DFT results

| compound | symmetry | system | method | result |
|---|---|---|---|---|
| TiMoGe | Pmm2 | - | PBEsol | N(E) within ~0.2 eV of E_F 0.556 states/eV per atom; Hill-averaged shear modulus G_H 74.17 GPa; isotropic Young's modulus in the Voigt–Reuss–Hill (VRH) scheme 196.3 GPa; ρ_0λ averaged over transport directions 32.90 10⁻¹⁶ Ω m²; Poisson's ratio ν_H in the Hill approximation 0.323; longitudinal sound speed in the polycrystalline material 6.017 km s⁻¹ |
| tetragonal Ge1 La1 P1 Ru2 | I4mm | -1% biaxial strain in the (001) plane | vdW-DF-C09 | N(E) within ~0.2 eV of E_F 0.471 states/eV per atom; total energy per atom referenced to zero strain 3.463 meV per atom; mean in-plane normal stress in the tension-positive convention -3.016 GPa |
| hexagonal Ba1 Sr1 | P-6m2 | - | HSE06 | N(E) within ~0.2 eV of E_F 1.277 states/eV per atom; average v_F 2.614 10⁵ m/s |
| tetragonal Co2 Sn2 Sr1 | I4/mmm | - | MS2 | N(E) within ~0.2 eV of E_F 0.382 states/eV per atom |
| tetragonal Hf1 La1 Ni1 | P4/nmm | - | r2SCAN-L | N(E) within ~0.2 eV of E_F 0.874 states/eV per atom |
| Ti3VC2P2 | P3m1 | - | r2SCAN+D3(BJ)+SOC | N(E) within ~0.2 eV of E_F 0.449 states/eV per atom |
| cubic Mg1 Sr2 Zn1 | Fm-3m | - | MS0 | N(E) within ~0.2 eV of E_F 0.793 states/eV per atom; average v_F 4.996 10⁵ m/s |
| tetragonal Al3 Rh2 Ti1 | P4/mmm | +1.5% biaxial strain in the (001) plane | r2SCAN+rVV10 | N(E) within ~0.2 eV of E_F 0.367 states/eV per atom; total energy per atom referenced to zero strain 4.722 meV per atom; mean in-plane normal stress in the tension-positive convention 3.656 GPa |